Calculated properties

- 2H-aluminum nitride, iridium-on-aluminum substitution (Ir(Al)), charge state +2: r2SCAN displacement of Ir from the lattice site 0.20 Å